DFT results

| compound | symmetry | system | functional | remark | result |
|---|---|---|---|---|---|
| Ta4InC2P | P-6m2, No. 187 | - | HSEsol | without LO-TO splitting | highest phonon wavenumber at q = 0 (without LO–TO splitting) 684 cm⁻¹ |
| WRu5Si4 | P4/mmm | - | BEEF-vdW | - | computed bandgap energy 0.00 eV |
| GeSbTe3 | R-3, No. 148 | - | r2SCAN+D3(BJ) | - | lowest zone-center optical phonon frequency (negative if imaginary) 39.23 cm⁻¹ |
| Ge3O4 | P21/c | +1.5% uniaxial strain along [001] | HSE | - | computed bandgap energy 3.21 eV |
| Ru2Cu | P63/mmc, No. 194 | - | TPSS | - | DOS within ~0.2 eV of EF 1.155 states/eV per atom |
| CdSnS2 | C2/m, No. 12 | - | r²SCAN | - | cell volume per atom 22.4 Å³ per atom |
| AgHg2GaS4 | I-42m, No. 121 | under biaxial strain of -1% in the (001) plane | HSE | without LO-TO splitting | highest phonon wavenumber at q = 0 (without LO–TO splitting) 337 cm⁻¹ |
| TaAu | P4/nmm, No. 129 | - | HSE | - | lowest zone-center optical phonon frequency (negative if imaginary) 50.62 cm⁻¹ |
| NbTiMn4 | F-43m, No. 216 | - | PET-OMat-S (machine-learned potential) | - | cell volume per atom 13.0 Å³ per atom |
| CdZn4S3Te2 | R3m | at 2 GPa | Stillinger-Weber (force field) | - | lowest zone-center optical phonon frequency (negative if imaginary) 43.03 cm⁻¹ |
| BiGaSO6 | P312, No. 149 | - | r2SCAN+D3(BJ) | - | cell volume per atom 11.2 Å³ per atom |
| Cs2ScAlTe4 | C2, No. 5 | - | HSE | - | computed bandgap energy 2.80 eV |
| MgMo2O4 | Fd-3m | - | r²SCAN | without LO-TO splitting | highest phonon wavenumber at q = 0 (without LO–TO splitting) 748 cm⁻¹ |
| GaAl2As3 | Imm2, No. 44 | at 4 GPa | r²SCAN | - | cell volume per atom 21.8 Å³ per atom |
| HfTe2 | P63mc, No. 186 | at 1.5 GPa | r²SCAN | - | computed bandgap energy 0.00 eV |
| SiTe | Cmc21, No. 36 | under biaxial strain of -3% in the (010) plane | r2SCAN+D3(BJ) | - | lowest zone-center optical phonon frequency (negative if imaginary) 56.76 cm⁻¹ |